Formula, Space group, Theory, Cell parameter a [angstrom], Unit cell dimension b [angstrom], c-axis length [angstrom], Theoretical density [g/cc], Average nearest-neighbor distance ⟨dNN⟩ [angstrom], "∠(a, c) of the conventional cell [degrees]"
InVSe4, P21/c, GGA-PBEsol, 6.267, 6.345, 6.361, 6.328, 2.507, 91.80